r2SCAN predicts that a neutral oxygen vacancy in cupric oxide (space group P42/mmc, tetragonal) has a net magnetic moment of the vacancy supercell relative to the pristine supercell of 2 Bohr magnetons.

r2SCAN predicts that a neutral Pt vacancy in AcPt2Al (space group P63/mmc) has a net magnetic moment of the vacancy supercell relative to the pristine supercell of 0.00 Bohr magnetons.

r2SCAN predicts that a neutral tantalum vacancy in GeScTa (space group I4/mmm, tetragonal) has a net magnetic moment of the vacancy supercell relative to the pristine supercell of 0.00 Bohr magnetons.

r2SCAN predicts that a neutral arsenic vacancy in arsenopyrite-type AsOsS has a net magnetic moment of the vacancy supercell relative to the pristine supercell of 0.98 Bohr magnetons.

r2SCAN+rVV10 gives a neutral I vacancy in CsAuI2Cl (space group I4/mmm) a net magnetic moment of the vacancy supercell relative to the pristine supercell of 1 Bohr magnetons.

r2SCAN+rVV10 gives a neutral bismuth vacancy in Ba2BiFeS5 (space group Pnma, orthorhombic) a net magnetic moment of the vacancy supercell relative to the pristine supercell of 1 Bohr magnetons.

r2SCAN predicts that a neutral Zn vacancy in Ti2ZnN (space group P63/mmc) has a net magnetic moment of the vacancy supercell relative to the pristine supercell of 0.00 Bohr magnetons.

r2SCAN gives a neutral sulfur vacancy in Cu3S3Sb (space group P212121, orthorhombic) a net magnetic moment of the vacancy supercell relative to the pristine supercell of 0.00 Bohr magnetons.